Simulation summary

Crystal  Symmetry  Method  Calculated energy band gap [eV]
TlRa₂TaO₆  Fm3̄m, cubic  r2SCAN  2.59